DFT results

At the r2SCAN level, Mn2NiPt (No. 123) shows a largest local moment of 3.85 Bohr magnetons, a magnetic polarization J of 0.00 T, an absolute value of the spin polarization at EF of 0.0 % and an energy change from FM to the most stable non-FM ordering of -117 meV per magnetic atom.